Simulation summary

crystal	space group	method	interband ε2 at 3 eV	interband ε2 at 5 eV
LaPd2Au3	Imm2	r²SCAN	12	8.8